DFT results

Crystal & Space group & System & Theory & Remark & Result \\
\hline
Sc2C & P-3m1 & - & SOGGA & - & DOS within ~0.4 eV of EF 0.814 states/eV per atom \\
VAgAu & Cm & 1 + 1 superlattice & PET-OMAD-S (machine-learned potential) & - & Debye temperature (elastic) 284.5 K \\
InGaAs₂ & P3m1, No. 156 & (3+3) SL & r²SCAN & - & compression modulus 63 GPa \\
MgSnSbAs & Cc, No. 9 & - & r²SCAN & - & reciprocal of the direction-averaged inverse hole effective mass 0.142 m_0 \\
Zn₂Sn₂PBi₂Sb & P1, No. 1 & - & GGA-PBEsol & - & E_form 0.02 eV per atom \\
Fe₃CuSb₄Te₄ & Pm, No. 6 & - & AM05 & not the ground state; doubtful: it includes the strain energy of another functional's geometry & E_form 0.27 eV per atom \\
SrSe₂Te & P4̄2₁m, No. 113 & - & MACE-MPA-0 (machine-learned potential) & - & compression modulus 30 GPa \\
ScGa₂ & P6/mmm, No. 191 & - & TM & - & DOS within ~0.4 eV of EF 0.391 states/eV per atom \\